Simulation summary

Crystal; System; Theory; Remark; Result
Ru(0001)-(1×1)-H with H in all fcc hollows; "C atom (in C9H24NO3Si, which has no bond to the surface; bonded to 2 H and 2 C) of reacted (3-aminopropyl)triethoxysilane (turned into C9H24NO3Si (with H from the slab, with no bond to the surface)), at a coverage of 0.63/nm²"; r2SCAN ΔSCF on r2SCAN+rVV10 geometries; "not checked against measurements; other products may be lower"; initial-state part of the C 1s shift (relative to C bonded to 2 H and 2 C in gaseous APTES, after adding the adsorbate-free surface's work function) 2.23 eV
p(2×1)-O/Mo(110) (0.5 ML, threefold hollow); C atom (bonded to 3 H and C) of intact adsorbed butanal, at a coverage of 0.89/nm²; r2SCAN ΔSCF on r2SCAN+rVV10 geometries; not checked against measurements; initial-state part of the C 1s shift (relative to C bonded to 3 H and C in gaseous butanal, after adding the adsorbate-free surface's work function) 0.28 eV
clean TiN(100); "C atom (in C8H10O2Ru; bonded to 3 C and Ru; one of 2 alike) of the adsorbed product of the step Ru(dmbd)(CO)3 → Ru(dmbd)(CO)2* + CO* (dmbd = 2,3-dimethylbutadiene), at a coverage of 0.86/nm²"; r2SCAN ΔSCF on r2SCAN+rVV10 geometries; "not checked against measurements; the product may have lower forms"; initial-state part of the C 1s shift (relative to C bonded to 3 C and Ru in gaseous Ru(dmbd)(CO)3, after adding the adsorbate-free surface's work function) -1.53 eV